Computed values

Task: estimate the DFT (r2SCAN) result for the (110) surface of RhCoZnAl (space group F-43m) (8.2 Å film).
Answer: net magnetic moment μ 0.3 μ_B/atom

Q: What does DFT-PBEsol give for neutral Va_Nb (site 1 of 4) in Nb7Mo (space group P4/mmm) (simulation box of 32 atoms)?
A: The average DOS within approximately ±0.4 eV of the Fermi level is 1.187 states/eV per atom.

Task: estimate the DFT (r2SCAN) result for Cd_Ta in Ta2Si (space group I4/mcm) (site fraction 1/16).
Answer: average DOS within approximately ±0.4 eV of the Fermi level 0.518 states/eV per atom

Q: What does r2SCAN+D3(BJ) give for SnV2S6 (space group C2/m)?
A: The net magnetic moment μ is 0.2 μ_B/atom.

Q: What does DFT (r2SCAN) give for Ni substituting for Cr in NaCrSe2 (space group P-3m1) (1 in 9)?
A: The substitution energy E_sub is 2.1 eV.

Task: estimate the vdW-DF2 result for Hg substituting for Ga (4-fold site) in ScIr2Ga7 (space group Fmmm) (1 in 21).
Answer: average DOS within approximately ±0.4 eV of the Fermi level 0.437 states/eV per atom

Q: What does DFT (r2SCAN) give for neutral B_i in Mn2Rh6B (space group Fm-3m) (simulation box of 36 atoms)?
A: The average DOS within approximately ±0.4 eV of the Fermi level is 0.863 states/eV per atom and the spin polarisation near the Fermi level is 28.97 %.

Task: estimate the HISS result for neutral Va_P (next to 4 Ga) in ordered Ga3.5Al0.5N3P (space group P3m1) (simulation box of 48 atoms).
Answer: average DOS within approximately ±0.4 eV of the Fermi level 0.077 states/eV per atom

Q: What does hybrid DFT (HSE06) give for the (110) surface of ordered Nb2W2.5Mo0.5 (space group P4/mmm) (film thickness 9.0 Å)?
A: The vacuum work function is 4.7 eV.

Q: What does rVV10 give for ZrSn2S4Se2 (space group C2/m) (remark: without LO-TO splitting)?
A: The highest phonon wavenumber at q = 0 (without LO–TO splitting) is 304 cm-1.

Task: estimate the hybrid DFT (HSE06) result for a (110) slab of Rh8Pt (t_film ≈ 11 Å, surface ∥ parent {100}_cubic).
Answer: computed bandgap energy 0.0 eV

Q: What does DFT (r2SCAN) give for neutral Si_i in SrRh4Si3 (space group P4/mmm) (vs. pure elements, 32 atoms/cell)?
A: The E_f is -1.0 eV.

Task: estimate the SevenNet-l3i5 (machine-learned potential) result for SrLa2S2F4 (space group I4/mmm).
Answer: elastic stiffness constant C44 42.36 GPa, Hill-averaged Poisson ratio 0.290, speed of sound (longitudinal, polycrystalline) 5.269 km s⁻¹, S-wave velocity of the polycrystalline material 2.866 km s⁻¹ and Debye temperature derived from elastic moduli 361.2 K

Q: What does hybrid DFT (HSE06) give for neutral Ag_Cu (site 1 of 3) in CaAg2Cu9 (space group C2/m) (simulation box of 36 atoms)?
A: The average DOS within approximately ±0.4 eV of the Fermi level is 0.258 states/eV per atom.

Task: estimate the DFT (LDA) result for CoSe (space group R-3m).
Answer: average DOS within approximately ±0.2 eV of the Fermi level 0.979 states/eV per atom and mean Fermi velocity ⟨vF⟩ 2.999 10⁵ m/s

Task: estimate the hybrid DFT (HSE06) result for LiCd2GaSe4 (space group I-42m).
Answer: computed bandgap energy 2.3 eV

Q: What does DFT-PBEsol give for Fe2NiAs (space group I-4)?
A: The B0 is 180 GPa.

Q: What does DFT-PBEsol give for Sn_Al (13-fold site) in IrAl2 (space group P31m) (site fraction 1/36)?
A: The substitution energy E_sub is 1.3 eV.

Q: What does hybrid DFT (HSE06) give for Mo_Ta in TaNi3 (space group P6_3/mmc) (site fraction 1/6)?
A: The substitution energy E_sub is 1.7 eV.

Q: What does DFT-PBEsol give for the (0001) surface of BaMo3Te3 (space group P6_3/m) (film thickness 6.8 Å)?
A: The surface formation energy is 0.9 J/m^2.

Q: What does r2SCAN+SOC give for a neutral N vacancy (site 3 of 6) in W5MoN6 (space group P3m1) (48-atom cell)?
A: The average DOS within approximately ±0.4 eV of the Fermi level is 0.634 states/eV per atom.

Task: estimate the TASK result for Sb_Ni in wolframite-type NiMoO4 (site fraction 1/4).
Answer: total spin magnetic moment of the cell 4.999 μB and largest atomic spin magnetic moment 1.620 μB

Task: estimate the hybrid DFT (HSE06) result for Sc3SbSe2 (space group C2/c).
Answer: average DOS within approximately ±0.4 eV of the Fermi level 0.433 states/eV per atom

Task: estimate the DFT-PBEsol result for the (100) surface of Co2Ge (space group Pnma) (film thickness 7.4 Å).
Answer: average DOS within approximately ±0.2 eV of the Fermi level 1.273 states/eV per atom, spin polarisation near the Fermi level -60.55 % and largest atomic spin magnetic moment 1.392 μB

Q: What does DFT-PBEsol give for BaCuMnSe3 (space group Cmcm)?
A: The formation energy from the elements is -0.9 eV atom⁻¹.

Q: What does DFT-PBEsol give for Zr4TiIn3 (space group I4/mmm) (remark: without LO-TO splitting)?
A: The highest phonon wavenumber at q = 0 (without LO–TO splitting) is 211 cm-1.

Q: What does DFT (LDA) give for Sn substituting for Cu in CaCuO2 (space group P4/mmm) (1 in 8)?
A: The average DOS within approximately ±0.4 eV of the Fermi level is 0.115 states/eV per atom.

Q: What does DFT (r2SCAN) give for the (11-20) surface of Hf4GePN2 (space group P-6m2) (film thickness 8.2 Å)?
A: The average nearest-neighbour interatomic distance is 2.290 angstrom, the vertical distance between the film's topmost and bottommost nuclei is 7.228 angstrom and the shortest nearest-neighbor distance is 2.118 angstrom.

Q: What does TM give for Na_Ca in Ca2Pd3AuAl4 (space group P-4m2) (site fraction 1/8)?
A: The average DOS within approximately ±0.4 eV of the Fermi level is 0.470 states/eV per atom.

Q: What does DFT-PBEsol give for TlAsSe3 (space group P2_1)?
A: The S-wave velocity of the polycrystalline material is 1.068 km s⁻¹ and the Debye temperature derived from elastic moduli is 118.0 K.

Q: What does DFT-PBEsol give for Ga3AlPN2As (space group Pm)?
A: The G_VRH is 62.01 GPa, the aggregate Young's modulus Y (VRH) is 157.9 GPa, the formation energy referenced to the Pm phases of Ga3AlP3As and Ga3AlN3As is 15.57 meV per atom, the Hill-averaged Poisson ratio is 0.273, the HV (empirical estimate) is 9.364 GPa and the speed of sound (longitudinal, polycrystalline) is 6.355 km s⁻¹.

Q: What does HSEsol give for the (11-20) surface of CsLaTe2 (space group R-3m) (film thickness 7.0 Å)?
A: The ionization potential is 4.3 eV.